compound & system & theory & remark & peak cross-section of the O K-edge absorption (1st of 3 peaks) [Mb] & peak cross-section of the O K-edge absorption (2nd of 3 peaks) [Mb] & peak cross-section of the O K-edge absorption (3rd of 3 peaks) [Mb] \\
\hline
amorphous InGaZnO4 (cooled at 270 K/ps) & O atom (neighbours Ga at 1.95 Å (which has 5 O), Zn at 1.98 Å (4 O), Zn at 2.10 Å (5 O), In at 2.37 Å (6 O)), defect-free, quenched sample 4, 1 eV broadening, energy scale calibrated to ZnO's measured peak & r2SCAN with a full core hole & not checked against measurements; a learned potential made the glass & 1.21 & 0.88 & 0.62 \\